According to r²SCAN+rVV10, an isolated Sb adatom on the bare NiAl(110) surface has a nearest-neighbor Ni distance at the saddle point of the minimum-barrier hop of 2.44 angstrom, a perpendicular height at the transition state for the most favourable hop, referenced to the clean surface's highest atom of 2.02 angstrom, a net Bader charge at the saddle point of the lowest-energy hopping path of -0.54 e and an abs(ms) of the adatom from Hirshfeld partitioning, saddle point of the lowest-barrier hop of 0.00 μB.
At the RPBE level, a single Ir adatom on Ni(111) under 1.5% of biaxial compression shows a nearest-neighbor Ni distance at the saddle point of the minimum-barrier hop of 2.31 angstrom, a perpendicular height at the transition state for the most favourable hop, referenced to the clean surface's highest atom of 1.82 angstrom, a net Bader charge at the saddle point of the lowest-energy hopping path of -0.31 e and an abs(ms) of the adatom from Hirshfeld partitioning, saddle point of the lowest-barrier hop of 1.52 μB.